{"compound": "Au8Zn2In", "space_group": "C2/m", "method": "r²SCAN", "mean atomic volume [A^3/atom]": 17.3}
{"compound": "MnV2B4", "space_group": "Immm", "method": "LDA", "mean atomic volume [A^3/atom]": 8.0}
{"compound": "MnPt9Au2", "space_group": "P4/mmm", "system": "-1.5% (100) biaxial strain", "method": "MACE-MPA-0 (machine-learned potential)", "mean atomic volume [A^3/atom]": 15.7}
{"compound": "FeCoPt", "space_group": "P63/mmc", "method": "LDA", "mean atomic volume [A^3/atom]": 12.1}